interstitial H near the interface of amorphous HfO2 on monolayer WS2, 0.4 Å into the monolayer WS2 from interface 2, bonded to 1 O at charge +1, bonded to 1 Hf at charge -1 by HISS (remark: one site in one model; shallow levels aren't counted) → equilibrium defect charge for any Fermi-level position within the band gap of monolayer WS2 1 e